LDA gives a sheet of LiSnBr3 (Cmc21) (1 layer) a theoretical energy gap of 2.64 eV. HISS gives a two-dimensional (2D) nanosheet of silicon monosulfide (SiS) (Cmc2_1, No. 36) (4 monolayers) (remark: doubtful: the cells may differ in a second way, such as a distortion that only some of them made, so their differences needn't come from the stated change) a theoretical energy gap of 1.17 eV. HSE06 predicts that Cs3RbCd2Sn2Te8 (P222, No. 16) has a theoretical energy gap of 1.74 eV. PBEsol+D3(BJ) gives Ag6Au2Al (Immm, No. 71) a theoretical energy gap of 0.00 eV. HSE06 predicts that a (11-20)-oriented KTl surface (P6_3/mmc, No. 194) (10.7 Å slab) has a theoretical energy gap of 0.00 eV. HSE06 gives a (110) film of MgNbCo2 (about 11 Å thick, with Ga for the outermost Mg) a theoretical energy gap of 0.00 eV. HSE06 gives a (101)-oriented BaZnTiSe4 surface (P4/nbm, No. 125) (9.6 Å slab) a theoretical energy gap of 2.44 eV. HSE12s gives the (11-20) surface of ZnAlAsSe (R3m) (4.0 Å film) a theoretical energy gap of 3.31 eV. HSE06 predicts that the (100) surface plane of trinickel boride (Ni3B) (Cmcm, No. 63) (4.1 Å slab) has a theoretical energy gap of 0.00 eV. In the lab, bulk Ni3B (Pnma) shows a band gap of 0 eV (a metal, no gap). HSE06 gives a (11-20)-oriented InAlAsSb surface (P3m1, No. 156) (6.5 Å slab) a theoretical energy gap of 1.18 eV. HSE06 predicts that MoPt2Se4STe (P1, No. 1) has a theoretical energy gap of 0.48 eV. HSE06 gives Ca2Ag3Au5P4 (Pm, No. 6) a theoretical energy gap of 0.00 eV. HSEsol predicts that Ba2Sr2ZnHgBi4 (Cm, No. 8) has a theoretical energy gap of 0.21 eV. HSE06 gives a (010)-oriented CsOsNO3 surface (Pnma, No. 62) (10.9 Å slab) a theoretical energy gap of 4.28 eV. HSE03 gives Cr2AgS4 (C2/m) a theoretical energy gap of 0.00 eV. r2SCAN+SOC predicts that a (100)-oriented PtZn3 surface (Pmmn, No. 59) (6.5 Å slab) has a theoretical energy gap of 0.00 eV.